Relaxed structures from a DFT study of these cases:
- a regular Ge-Ge bond with added 2 H near the interface of GeO2 on Ge(001)
- a regular Ge-Ge bond near the interface of GeO2 on Ge(001)

They can include metastable forms and reference structures, such as a clean host or a free molecule. Learned potentials proposed many of the starting structures, and made any amorphous part.

A periodic cell (Ge124H8O63), relaxed in r2SCAN:
195
Lattice="11.3532 0 0 0 11.3532 0 0.4811 -0.3806 28.5721" pbc="T T T"
O 5.007 4.831 0.112
H 4.35 9.278 0.058
O 5.79 0.571 0.592
O 3.165 2.828 0.823
O 8.576 8.228 0.791
H 11.146 5.426 1.018
Ge 7.214 1.369 1.317
Ge 2.028 7.434 1.284
Ge 9.76 9.473 1.312
Ge 1.97 1.651 1.436
Ge 4.282 4.029 1.516
Ge 10.183 4.357 1.529
Ge 3.862 9.165 1.484
Ge 7.451 7.11 1.661
Ge 2.943 5.634 2.749
Ge 0.194 8.396 2.657
Ge 3.053 11.177 2.7
Ge 8.605 11.188 2.654
Ge 0.182 2.748 2.755
Ge 5.918 2.789 2.835
Ge 5.733 8.354 2.857
Ge 8.743 5.592 3.025
Ge 10.075 1.262 4.091
Ge 1.525 9.879 4.149
Ge 4.489 1.252 4.157
Ge 1.552 4.195 4.195
Ge 7.185 9.856 4.173
Ge 7.263 4.168 4.321
Ge 4.397 6.907 4.279
Ge 10.216 7.042 4.267
Ge 3.022 2.721 5.535
Ge 8.711 2.687 5.605
Ge 2.962 8.422 5.583
Ge 8.675 8.452 5.57
Ge 0.119 11.257 5.593
Ge 5.815 5.545 5.715
Ge 0.201 5.58 5.687
Ge 5.853 11.252 5.661
Ge 1.579 1.331 6.981
Ge 10.107 4.133 7.038
Ge 7.272 7.022 7.022
Ge 4.402 9.819 7.025
Ge 10.067 9.845 7.035
Ge 7.287 1.306 7.06
Ge 4.397 4.099 7.065
Ge 1.606 7.004 7.075
Ge 2.988 -0.093 8.415
Ge 8.673 5.574 8.421
Ge 0.142 8.416 8.441
Ge 8.681 -0.108 8.49
Ge 0.186 2.729 8.452
Ge 5.847 2.709 8.463
Ge 3.01 5.561 8.48
Ge 5.84 8.416 8.453
Ge 7.263 4.163 9.845
Ge 1.581 9.833 9.835
Ge 4.411 1.3 9.867
Ge 10.129 1.304 9.882
Ge 1.585 4.144 9.901
Ge 4.44 6.983 9.886
Ge 10.076 6.989 9.857
Ge 7.244 9.832 9.901
Ge 8.701 2.76 11.242
Ge 0.198 -0.131 11.291
Ge 5.807 -0.106 11.308
Ge 3.021 2.716 11.314
Ge 5.846 5.544 11.291
Ge 11.505 5.592 11.274
Ge 3.001 8.434 11.261
Ge 8.665 8.395 11.303
Ge 7.253 1.369 12.639
Ge 1.624 1.259 12.731
Ge 4.436 4.145 12.745
Ge 10.106 4.162 12.685
Ge 1.581 7.019 12.673
Ge 7.223 6.971 12.716
Ge 4.371 9.842 12.743
Ge 10.137 9.795 12.701
Ge 8.676 -0.079 13.975
Ge 11.557 2.724 14.049
Ge 2.975 5.6 14.089
Ge 8.661 5.555 14.103
Ge 5.743 8.365 14.118
Ge 5.862 2.711 14.165
Ge 11.546 8.373 14.177
Ge 2.994 -0.133 14.275
Ge 7.252 9.829 15.313
Ge 10.107 1.295 15.392
Ge 1.639 4.115 15.485
Ge 10.133 6.864 15.532
Ge 7.262 4.178 15.574
Ge 4.262 7.031 15.623
Ge 4.521 1.261 15.667
Ge 1.534 9.78 15.737
Ge 8.976 8.721 16.547
H 10.128 9.732 16.525
Ge 8.955 2.906 16.793
Ge 6.027 -0.225 16.917
Ge 0.289 0.2 16.891
Ge 3.367 3.066 16.927
Ge 11.366 5.247 16.885
Ge 5.653 5.493 16.885
Ge 2.951 8.419 17.288
H 1.347 1.191 17.37
O 10.173 4.034 17.377
O 4.511 4.289 17.538
H 6.957 0.61 17.793
H 0.609 5.697 18.197
O 6.393 6.447 18.193
O 8.345 8.745 18.208
O 10.575 -0.08 18.31
O 8.453 2.174 18.335
O 2.603 2.531 18.432
Ge 4.706 9.73 18.408
O 2.109 7.468 18.609
O 10.692 7.512 19.335
O 3.938 11.087 19.257
O 6.718 3.903 19.576
Ge 9.189 8.372 19.688
O 5.512 8.752 19.663
O 1.088 9.783 19.73
Ge 8.233 3.029 19.834
Ge 6.367 7.229 19.765
Ge 0.963 8.038 19.817
Ge 10.999 10.771 19.917
Ge 2.615 2.998 20.109
O 9.603 4.038 20.199
O 1.097 3.772 20.448
O 3.836 4.204 20.385
O 7.965 7.435 20.491
O 9.675 9.811 20.567
Ge 5.513 4.427 20.756
Ge 3.951 0.244 20.916
O 11.405 0.768 20.916
O 5.64 6.154 20.957
O 2.818 1.557 21.072
O 8.037 1.908 21.158
O 5.575 0.741 21.328
Ge 10.943 3.919 21.311
O 1.255 7.61 21.488
O 3.5 10.236 21.899
Ge 6.574 1.925 22.123
O 10.889 5.453 22.095
O 5.91 3.547 22.218
Ge 11.207 1.108 22.623
O 10.684 2.77 22.593
O 5.697 8.429 22.588
Ge 0.435 6.751 22.789
O 10.035 -0.002 23.23
Ge 4.425 9.508 23.181
O 3.39 2.828 23.582
O 10.461 7.581 23.628
O 1.266 0.973 23.652
O 6.997 1.52 23.749
O 7.717 6.438 23.716
Ge 6.127 7.193 23.784
O 1.715 6.26 23.883
H 3.911 3.532 23.986
O 4.684 6.156 23.969
O 3.229 8.637 24.11
O 5.028 10.838 24.147
Ge 2.087 2.219 24.568
Ge 9.253 6.742 24.615
Ge 3.194 6.948 24.552
O 7.93 10.353 24.639
Ge 6.567 0.097 24.657
Ge 9.53 -0.272 24.891
O 0.991 3.539 24.878
O 10.052 5.258 25.103
O 6.039 8.251 25.191
O 10.501 9.797 25.545
H 9.514 0.984 25.736
O 2.799 1.491 25.989
Ge 11.243 4.311 25.974
O 8.751 7.645 26.045
O 6.42 0.68 26.301
O 3.089 6.718 26.285
Ge 7.105 8.023 26.543
O 1.718 10.16 26.497
O 10.381 3.01 26.785
O 11.795 7.721 26.906
Ge 11.527 9.442 26.886
Ge 2.657 0.146 27.076
O 0.868 5.1 27.204
O 6.4 6.612 27.287
Ge 1.734 6.63 27.422
O 6.919 9.462 27.522
O 4.2 10.777 27.48
Ge 5.94 10.94 27.566
O 8.121 4.353 27.651
Ge 9.359 3.226 28.208
Ge 6.953 5.412 28.442
O 10.804 9.917 28.413
O 1.776 0.668 28.495
O 8.607 1.653 28.517

A periodic cell (Ge124H8O63), relaxed in r2SCAN:
195
Lattice="11.3532 0 0 0 11.3532 0 0.4811 -0.3806 28.5721" pbc="T T T"
O 4.968 4.827 0.115
H 4.308 9.292 0.063
O 5.771 0.551 0.577
O 3.131 2.808 0.833
O 8.556 8.219 0.788
H 11.119 5.414 1.02
Ge 7.189 1.353 1.309
Ge 2.009 7.426 1.288
Ge 9.74 9.461 1.318
Ge 1.944 1.632 1.466
Ge 4.25 4.014 1.517
Ge 10.152 4.348 1.53
Ge 3.833 9.161 1.492
Ge 7.422 7.102 1.647
Ge 0.167 8.377 2.661
Ge 3.024 11.161 2.725
Ge 8.573 11.171 2.654
Ge 0.143 2.735 2.759
Ge 5.887 2.769 2.829
Ge 2.911 5.618 2.751
Ge 5.704 8.339 2.854
Ge 8.705 5.58 3.019
Ge 10.038 1.246 4.093
Ge 4.462 1.237 4.165
Ge 1.516 4.179 4.196
Ge 7.152 9.838 4.172
Ge 1.49 9.858 4.158
Ge 7.228 4.151 4.316
Ge 4.366 6.891 4.278
Ge 10.181 7.024 4.264
Ge 2.983 2.701 5.534
Ge 8.671 2.668 5.605
Ge 2.926 8.399 5.586
Ge 8.637 8.429 5.568
Ge 11.432 11.237 5.596
Ge 5.777 5.523 5.714
Ge 0.16 5.559 5.686
Ge 5.819 11.231 5.664
Ge 1.538 1.31 6.981
Ge 10.065 4.113 7.037
Ge 7.234 6.998 7.023
Ge 4.364 9.798 7.024
Ge 10.023 9.822 7.032
Ge 7.247 1.285 7.062
Ge 4.356 4.076 7.061
Ge 1.566 6.978 7.074
Ge 11.493 2.708 8.449
Ge 8.626 5.543 8.425
Ge 11.448 8.389 8.433
Ge 2.946 11.235 8.413
Ge 5.799 2.684 8.461
Ge 2.966 5.53 8.477
Ge 5.799 8.392 8.451
Ge 8.636 11.219 8.488
Ge 7.212 4.128 9.849
Ge 1.532 9.803 9.821
Ge 4.364 1.276 9.87
Ge 10.079 1.281 9.875
Ge 1.538 4.116 9.902
Ge 4.4 6.951 9.874
Ge 10.03 6.963 9.853
Ge 7.196 9.811 9.904
Ge 8.637 2.712 11.25
Ge 2.948 8.391 11.236
Ge 5.754 -0.13 11.315
Ge 2.968 2.685 11.319
Ge 5.795 5.513 11.29
Ge 11.452 5.562 11.271
Ge 8.613 8.365 11.299
Ge 11.505 11.2 11.27
Ge 1.566 1.22 12.73
Ge 7.19 1.333 12.676
Ge 4.381 4.118 12.745
Ge 10.043 4.125 12.671
Ge 7.175 6.939 12.714
Ge 1.538 6.987 12.661
Ge 4.301 9.802 12.719
Ge 10.087 9.781 12.676
Ge 8.631 -0.129 13.993
Ge 11.484 2.68 14.036
Ge 8.623 5.529 14.101
Ge 2.911 5.564 14.09
Ge 5.68 8.341 14.093
Ge 11.519 8.384 14.13
Ge 5.796 2.703 14.19
Ge 2.927 11.159 14.266
Ge 7.206 9.778 15.317
Ge 10.037 1.261 15.402
Ge 1.565 4.062 15.469
Ge 10.152 6.887 15.457
Ge 4.438 1.204 15.643
Ge 7.206 4.179 15.598
Ge 4.211 7.001 15.607
Ge 1.486 9.704 15.759
Ge 8.485 8.194 16.579
Ge 0.284 0.191 16.842
Ge 8.888 2.888 16.791
Ge 11.311 5.24 16.844
H 1.437 1.198 16.946
Ge 3.245 2.962 16.913
Ge 5.536 5.446 16.916
Ge 5.973 11.11 16.892
H 7.498 7.171 17.152
O 10.033 4.115 17.32
Ge 2.929 8.357 17.311
O 4.505 4.101 17.414
H 6.895 0.616 17.755
O 9.05 9.174 17.965
H 0.554 5.674 18.16
O 10.827 0.24 18.426
O 8.42 2.179 18.351
O 5.774 6.36 18.429
Ge 4.634 9.767 18.417
O 2.493 2.585 18.479
O 2.145 7.35 18.621
O 3.919 -0.196 19.263
O 10.719 7.401 19.443
Ge 9.329 8.485 19.542
O 6.964 4.11 19.647
O 1.144 9.68 19.57
O 5.513 8.863 19.69
Ge 8.376 3.067 19.849
Ge 6.274 7.298 19.817
Ge 0.998 7.951 19.819
Ge 11.179 10.79 19.92
Ge 2.766 3.114 20.118
O 9.879 3.901 20.114
O 7.99 7.529 20.092
O 4.038 4.304 20.211
O 9.811 9.855 20.53
O 1.341 3.95 20.662
Ge 5.666 4.518 20.77
Ge 4.039 0.307 20.925
O 0.402 0.619 21.037
O 3.056 1.726 21.134
O 8.127 1.976 21.189
O 5.83 6.23 21.156
O 5.704 0.696 21.314
Ge 11.099 3.908 21.358
O 1.286 7.601 21.511
O 3.52 10.318 21.904
Ge 6.639 1.937 22.11
O 5.925 3.536 22.191
O 10.88 5.421 22.165
O 10.804 2.701 22.573
O 5.694 8.491 22.568
Ge 11.377 1.059 22.681
Ge 0.43 6.753 22.801
Ge 4.427 9.562 23.187
O 10.167 -0.031 23.252
O 10.452 7.594 23.623
O 1.408 0.989 23.744
O 3.468 2.922 23.715
O 7.717 6.465 23.663
Ge 6.118 7.207 23.719
O 7.022 1.558 23.754
O 4.665 6.185 23.933
O 1.702 6.293 23.918
H 3.958 3.644 24.127
O 3.228 8.675 24.097
O 5.037 10.878 24.164
Ge 3.193 6.986 24.55
Ge 6.59 0.127 24.648
Ge 9.238 6.748 24.598
O 7.949 10.381 24.577
Ge 2.149 2.287 24.655
Ge 9.551 -0.266 24.879
O 0.977 3.558 24.887
O 10.032 5.267 25.106
O 6.031 8.245 25.15
O 10.434 9.777 25.6
H 9.523 1.001 25.707
Ge 11.229 4.333 25.982
O 8.719 7.619 26.039
O 2.808 1.591 26.118
O 6.454 0.676 26.305
O 3.102 6.747 26.285
O 1.669 10.245 26.442
Ge 7.07 8.001 26.518
O 10.369 3.028 26.793
O 0.467 7.754 26.911
Ge 11.523 9.469 26.899
Ge 2.652 0.165 27.095
O 0.86 5.126 27.205
O 6.359 6.592 27.263
Ge 1.743 6.647 27.42
O 4.192 10.757 27.433
O 6.889 9.438 27.5
Ge 5.931 10.927 27.546
O 8.078 4.333 27.649
Ge 9.331 3.223 28.207
Ge 6.915 5.404 28.429
O 10.815 9.919 28.442
O 1.769 0.596 28.543
O 8.594 1.642 28.518

A periodic cell (Ge124H8O63), relaxed in r2SCAN:
195
Lattice="11.3532 0 0 0 11.3532 0 0.4811 -0.3806 28.5721" pbc="T T T"
O 5.015 4.837 0.111
H 4.354 9.277 0.055
O 5.789 0.579 0.592
O 3.173 2.838 0.819
O 8.58 8.236 0.787
H 11.144 5.432 1.016
Ge 7.215 1.375 1.32
Ge 2.032 7.44 1.292
Ge 9.765 9.479 1.315
Ge 1.972 1.662 1.423
Ge 4.289 4.037 1.518
Ge 10.185 4.363 1.534
Ge 3.867 9.17 1.483
Ge 7.458 7.119 1.664
Ge 0.197 8.403 2.662
Ge 3.054 11.185 2.69
Ge 8.61 11.195 2.654
Ge 0.188 2.755 2.753
Ge 5.922 2.796 2.837
Ge 2.95 5.639 2.753
Ge 5.738 8.362 2.859
Ge 8.748 5.6 3.029
Ge 10.082 1.27 4.091
Ge 1.531 9.888 4.147
Ge 4.49 1.258 4.153
Ge 1.558 4.2 4.196
Ge 7.192 9.864 4.174
Ge 7.268 4.175 4.323
Ge 4.403 6.915 4.281
Ge 10.222 7.049 4.27
Ge 3.028 2.727 5.534
Ge 8.719 2.695 5.606
Ge 2.969 8.432 5.583
Ge 8.682 8.46 5.572
Ge 0.127 11.265 5.593
Ge 0.209 5.587 5.688
Ge 5.822 5.553 5.717
Ge 5.857 11.261 5.659
Ge 1.587 1.337 6.982
Ge 10.114 4.141 7.039
Ge 7.28 7.03 7.023
Ge 4.411 9.827 7.025
Ge 10.075 9.853 7.036
Ge 7.294 1.313 7.058
Ge 4.403 4.105 7.065
Ge 1.613 7.012 7.074
Ge 3 -0.085 8.416
Ge 8.683 5.585 8.422
Ge 0.151 8.425 8.442
Ge 8.688 -0.1 8.489
Ge 0.195 2.738 8.45
Ge 5.855 2.717 8.462
Ge 3.018 5.568 8.478
Ge 5.85 8.426 8.453
Ge 7.271 4.172 9.842
Ge 1.592 9.842 9.835
Ge 4.425 1.306 9.871
Ge 10.139 1.311 9.88
Ge 1.592 4.153 9.9
Ge 4.45 6.99 9.881
Ge 10.084 7.001 9.86
Ge 7.254 9.84 9.904
Ge 8.709 2.77 11.236
Ge 0.206 -0.125 11.289
Ge 5.823 -0.099 11.317
Ge 3.028 2.722 11.307
Ge 5.858 5.557 11.289
Ge 11.513 5.604 11.274
Ge 3.015 8.44 11.258
Ge 8.678 8.411 11.309
Ge 7.285 1.37 12.646
Ge 1.636 1.267 12.724
Ge 4.446 4.152 12.732
Ge 10.109 4.172 12.68
Ge 1.584 7.041 12.67
Ge 7.233 6.985 12.72
Ge 4.384 9.844 12.748
Ge 10.15 9.808 12.712
Ge 8.73 -0.042 14.008
Ge 11.54 2.712 14.034
Ge 5.885 2.725 14.148
Ge 2.99 5.62 14.068
Ge 8.668 5.566 14.105
Ge 5.764 8.379 14.134
Ge 11.581 8.414 14.191
Ge 2.971 -0.16 14.268
Ge 7.297 9.845 15.316
Ge 1.607 4.145 15.432
Ge 10.217 1.255 15.471
Ge 10.143 6.895 15.514
Ge 4.549 1.219 15.605
Ge 7.276 4.176 15.578
Ge 4.249 7.049 15.623
Ge 1.45 9.9 15.804
Ge 9.016 8.748 16.57
H 10.169 9.748 16.648
Ge 8.994 2.897 16.77
Ge 3.393 3.075 16.763
Ge 11.359 5.273 16.873
Ge 5.636 5.486 16.868
Ge 6.041 11.122 16.918
Ge 0.514 0.481 17.139
Ge 2.898 8.45 17.254
O 10.173 4.061 17.387
O 4.481 4.254 17.503
H 6.932 0.628 17.811
H 1.898 1.808 18.166
H 0.641 5.711 18.174
O 6.351 6.403 18.212
O 8.314 8.67 18.208
O 10.573 -0.082 18.32
O 8.469 2.175 18.321
O 2.576 2.526 18.426
Ge 4.688 9.707 18.367
O 2.091 7.517 18.621
O 3.918 11.072 19.232
O 10.678 7.511 19.383
O 6.713 3.886 19.565
O 5.49 8.749 19.648
Ge 9.155 8.35 19.701
Ge 8.233 3.015 19.816
Ge 6.335 7.222 19.759
Ge 0.949 8.059 19.843
O 1.043 9.805 19.835
Ge 10.929 10.774 19.936
Ge 2.591 2.97 20.212
O 9.588 4.036 20.214
O 3.846 4.137 20.304
O 1.067 3.727 20.459
O 7.927 7.41 20.504
O 9.598 9.811 20.569
Ge 5.516 4.413 20.738
Ge 3.954 0.183 20.898
O 11.318 0.79 20.93
O 5.585 6.137 20.941
O 2.769 1.471 21.047
O 8.026 1.903 21.151
O 5.556 0.743 21.298
Ge 10.907 3.915 21.34
O 1.278 7.581 21.497
O 3.507 10.188 21.888
Ge 6.563 1.909 22.11
O 10.895 5.455 22.099
O 5.871 3.525 22.204
Ge 11.155 1.107 22.642
O 10.657 2.78 22.633
O 5.699 8.401 22.591
Ge 0.443 6.751 22.801
Ge 4.428 9.478 23.186
O 9.983 0.005 23.256
O 3.319 2.829 23.502
O 10.463 7.579 23.632
O 1.226 0.964 23.652
O 6.977 1.507 23.736
O 7.72 6.424 23.727
Ge 6.13 7.175 23.797
H 3.879 3.508 23.898
O 1.716 6.243 23.896
O 4.686 6.138 23.979
O 3.23 8.618 24.12
O 5.019 10.829 24.126
Ge 2.066 2.209 24.552
Ge 9.256 6.741 24.623
Ge 3.196 6.929 24.567
Ge 6.551 0.09 24.658
O 7.91 10.342 24.663
Ge 9.508 -0.28 24.923
O 0.993 3.537 24.892
O 10.059 5.258 25.104
O 6.035 8.245 25.195
O 10.498 9.793 25.55
H 9.489 0.969 25.777
O 2.833 1.479 25.941
Ge 11.243 4.312 25.986
O 8.751 7.65 26.046
O 6.397 0.688 26.295
O 3.096 6.703 26.298
Ge 7.106 8.03 26.548
O 1.714 10.178 26.483
O 10.379 3.009 26.79
O 0.458 7.726 26.895
Ge 11.534 9.445 26.887
Ge 2.662 0.159 27.061
O 0.866 5.104 27.212
O 6.404 6.62 27.293
Ge 1.738 6.631 27.436
O 6.922 9.475 27.516
O 4.195 10.78 27.48
Ge 5.936 10.948 27.57
O 8.127 4.364 27.651
Ge 9.358 3.232 28.215
Ge 6.959 5.42 28.448
O 10.819 9.92 28.416
O 1.779 0.709 28.467
O 8.6 1.659 28.514

A periodic cell (Ge124H8O63), relaxed in r2SCAN:
195
Lattice="11.3532 0 0 0 11.3532 0 0.4811 -0.3806 28.5721" pbc="T T T"
O 5.01 4.834 0.106
H 4.349 9.281 0.054
O 5.788 0.58 0.585
O 3.166 2.834 0.817
O 8.577 8.232 0.785
H 11.142 5.434 1.011
Ge 7.214 1.375 1.315
Ge 2.028 7.44 1.29
Ge 9.759 9.478 1.308
Ge 1.972 1.657 1.432
Ge 4.284 4.035 1.512
Ge 10.184 4.364 1.529
Ge 3.864 9.171 1.482
Ge 7.452 7.116 1.661
Ge 2.946 5.638 2.749
Ge 0.193 8.404 2.658
Ge 3.055 11.184 2.697
Ge 8.606 11.194 2.651
Ge 0.185 2.755 2.752
Ge 5.919 2.796 2.833
Ge 5.734 8.361 2.856
Ge 8.745 5.599 3.025
Ge 10.077 1.269 4.088
Ge 1.527 9.887 4.147
Ge 4.491 1.259 4.155
Ge 1.555 4.201 4.194
Ge 7.188 9.863 4.171
Ge 7.264 4.174 4.319
Ge 4.399 6.914 4.278
Ge 10.218 7.05 4.266
Ge 3.025 2.728 5.533
Ge 8.715 2.695 5.603
Ge 2.965 8.43 5.582
Ge 8.678 8.46 5.569
Ge 0.122 11.265 5.592
Ge 0.205 5.588 5.685
Ge 5.818 5.552 5.714
Ge 5.856 11.26 5.659
Ge 1.582 1.338 6.978
Ge 10.11 4.142 7.036
Ge 7.276 7.029 7.02
Ge 4.406 9.826 7.023
Ge 10.07 9.853 7.035
Ge 7.291 1.314 7.058
Ge 4.399 4.106 7.064
Ge 1.609 7.011 7.074
Ge 2.992 -0.086 8.412
Ge 0.19 2.738 8.447
Ge 8.677 5.583 8.42
Ge 0.146 8.425 8.44
Ge 5.845 8.424 8.45
Ge 8.685 -0.097 8.489
Ge 5.853 2.719 8.461
Ge 3.015 5.57 8.479
Ge 7.268 4.172 9.846
Ge 1.587 9.841 9.833
Ge 4.417 1.306 9.864
Ge 10.133 1.318 9.88
Ge 1.588 4.152 9.898
Ge 4.448 6.991 9.883
Ge 10.078 7 9.857
Ge 7.25 9.839 9.899
Ge 8.709 2.776 11.247
Ge 0.199 -0.122 11.281
Ge 5.814 -0.098 11.305
Ge 3.03 2.726 11.308
Ge 5.857 5.558 11.292
Ge 11.508 5.6 11.27
Ge 3.015 8.444 11.258
Ge 8.666 8.404 11.307
Ge 7.265 1.373 12.638
Ge 1.628 1.266 12.717
Ge 4.447 4.152 12.739
Ge 10.099 4.193 12.696
Ge 1.591 7.027 12.66
Ge 7.225 6.985 12.729
Ge 4.396 9.841 12.747
Ge 10.141 9.814 12.697
Ge 8.659 -0.091 13.986
Ge 11.569 2.746 14.029
Ge 2.982 5.606 14.076
Ge 8.681 5.609 14.134
Ge 5.779 8.394 14.15
Ge 5.875 2.719 14.159
Ge 11.53 8.362 14.152
Ge 3.008 -0.125 14.254
Ge 10.097 1.327 15.364
Ge 7.349 9.773 15.398
Ge 1.626 4.141 15.474
Ge 7.264 4.2 15.567
Ge 4.269 7.031 15.61
Ge 10.084 6.989 15.595
Ge 4.527 1.26 15.651
Ge 1.557 9.743 15.692
Ge 9.229 8.994 16.726
Ge 0.344 0.203 16.773
Ge 8.967 2.946 16.79
Ge 11.349 5.309 16.848
Ge 3.352 3.061 16.897
Ge 5.635 5.483 16.887
Ge 6.03 11.114 16.895
Ge 2.955 8.402 17.289
O 10.187 4.069 17.372
H 1.284 1.139 17.523
O 4.487 4.277 17.528
H 6.899 0.615 17.821
H 9.888 10.641 17.908
H 0.641 5.706 18.157
O 6.332 6.397 18.236
O 8.3 8.526 18.241
O 10.54 -0.068 18.338
O 8.49 2.185 18.335
O 2.602 2.484 18.401
Ge 4.708 9.72 18.399
O 2.105 7.468 18.631
O 3.899 11.051 19.255
O 10.681 7.421 19.46
O 6.672 3.87 19.566
Ge 9.14 8.238 19.729
O 5.499 8.745 19.672
O 1.016 9.749 19.717
Ge 8.205 3.033 19.828
Ge 6.322 7.205 19.786
Ge 0.958 7.991 19.847
Ge 10.948 10.697 20.027
Ge 2.581 2.96 20.074
O 9.541 4.077 20.227
O 1.037 3.703 20.375
O 3.788 4.171 20.383
O 9.574 9.763 20.535
O 7.905 7.36 20.575
Ge 5.468 4.404 20.745
Ge 3.926 0.223 20.907
O 11.35 0.749 20.916
O 2.773 1.524 21.05
O 5.567 6.129 20.965
O 8.016 1.889 21.137
O 5.55 0.729 21.31
Ge 10.922 3.928 21.283
O 1.283 7.637 21.529
O 3.479 10.223 21.905
Ge 6.554 1.908 22.106
O 10.938 5.457 22.07
O 5.882 3.526 22.205
Ge 11.187 1.127 22.635
O 10.66 2.78 22.571
O 5.686 8.415 22.588
Ge 0.453 6.749 22.809
O 10.028 -0.005 23.226
Ge 4.416 9.496 23.18
O 1.256 0.98 23.637
O 3.378 2.822 23.562
O 10.46 7.573 23.62
O 6.992 1.503 23.728
O 7.717 6.434 23.724
Ge 6.127 7.188 23.789
O 1.719 6.25 23.911
H 3.919 3.512 23.964
O 4.688 6.149 23.988
O 3.227 8.629 24.12
O 5.024 10.832 24.135
Ge 6.563 0.088 24.648
Ge 2.085 2.219 24.562
Ge 9.253 6.741 24.619
Ge 3.202 6.942 24.574
O 7.928 10.343 24.632
Ge 9.525 -0.281 24.892
O 0.976 3.528 24.868
O 10.061 5.259 25.095
O 6.045 8.256 25.191
O 10.509 9.795 25.534
H 9.51 0.979 25.731
O 2.799 1.484 25.975
Ge 11.245 4.311 25.976
O 8.756 7.65 26.045
O 6.421 0.678 26.289
O 3.099 6.72 26.305
Ge 7.109 8.027 26.545
O 1.718 10.161 26.493
O 10.379 3.012 26.785
O 11.8 7.717 26.896
Ge 11.529 9.438 26.882
Ge 2.658 0.146 27.073
O 0.879 5.097 27.198
O 6.404 6.615 27.284
Ge 1.735 6.631 27.434
O 6.926 9.47 27.518
O 4.203 10.778 27.467
O 8.125 4.361 27.648
Ge 5.943 10.945 27.562
Ge 9.359 3.231 28.21
Ge 6.955 5.417 28.443
O 10.8 9.917 28.404
O 1.779 0.675 28.488
O 8.603 1.659 28.512
